DFT results

- Ti12C3ON2 (Cmm2): HSE12s (remark: doubtful: the cell and its end members may not have kept one structure) energy of mixing from Ti6C2N and Ti6O2N in the P42/mnm structure -15.58 meV/atom